At the r2SCAN+U level, norbergite-type Fe$_3$BO$_6$ shows an electron effective mass m* of 7.60 m_e.

According to DFT-r2SCAN, Mg2Nb2O7 (C2/m) has an electron effective mass m* of 2.40 m_e.

At the DFT-r2SCAN level, VCoCuGa (F$\bar{4}$3m) shows an electron effective mass m* of 0.95 m_e.

At the r2SCAN+rVV10 level, C3H3BrN2 (P21/c) shows an electron effective mass m* of 3.40 m_e.

According to DFT-r2SCAN, BaZnAs$_2$O$_7$ (P2$_1$/c) has an electron effective mass m* of 0.46 m_e.

At the r2SCAN+U level, Rb2FeO4 (Pnma) shows an electron effective mass m* of 6.40 m_e.

At the r2SCAN+rVV10 level, Y$_3$Ag$_4$ScS$_8$ (R$\bar{3}$m) shows an electron effective mass m* of 1.50 m_e.

At the r2SCAN+U level, Li$_2$CrTiO$_4$ (Pnma) shows an electron effective mass m* of 2.00 m_e.

At the r2SCAN+U level, Ca2MnZrO6 (P21/c) shows an electron effective mass m* of 0.73 m_e.

According to r2SCAN+U, Ra3CoO5 (I4/mcm) has an electron effective mass m* of 4.00 m_e.

At the DFT-r2SCAN level, NaCaNbO4 (Cmcm) shows an electron effective mass m* of 0.65 m_e.

According to r2SCAN+rVV10, Cs5TcO4Cl2 (Amm2) has an electron effective mass m* of 3.30 m_e.

At the DFT-r2SCAN level, KBa$_2$Nb$_3$O$_{10}$ (P4/mmm) shows an electron effective mass m* of 0.45 m_e.

At the DFT-r2SCAN level, Ca$_2$MgAsP (Cmc2$_1$) shows an electron effective mass m* of 0.40 m_e.

At the r2SCAN+rVV10 level, KTlSr$_2$Br$_6$ (R3) shows an electron effective mass m* of 0.97 m_e.

At the r2SCAN+rVV10 level, Cs6HBr2Cl3 (C2/m) shows an electron effective mass m* of 0.82 m_e.

At the DFT-r2SCAN level, AgAlGeS$_4$ (I$\bar{4}$) shows an electron effective mass m* of 1.60 m_e.

According to DFT-r2SCAN, K$_2$Se$_2$O$_5$ (P1) has an electron effective mass m* of 2.70 m_e.

According to r2SCAN+rVV10, Cs$_3$TlO$_2$ (Pmmn) has an electron effective mass m* of 0.86 m_e.

According to r2SCAN+rVV10, C$_5$H$_3$CdN$_5$O$_2$ (P2$_1$/c) has an electron effective mass m* of 9.40 m_e.

At the DFT-r2SCAN level, Ba(O$_2$)$_2$ (P2$_1$/c) shows an electron effective mass m* of 7.30 m_e.

According to r2SCAN+U, BaSrInWO6 (C2/c, #15) has an electron effective mass m* of 3.10 m_e.

According to DFT-r2SCAN, Cu$_2$HgSiSe$_3$S (Cm) has an electron effective mass m* of 0.12 m_e.

According to r2SCAN+rVV10, C10H20N2O3 (P1) has an electron effective mass m* of 6.80 m_e.